DFT results

With vdW-DF3-opt2, we obtain for CuAgHfP2 in Cm (remark: doubtful: it includes the strain energy of another functional's geometry) a mixing enthalpy with respect to P-3m1 Cu2HfP2 and P-3m1 Ag2HfP2 of 31.95 meV per atom.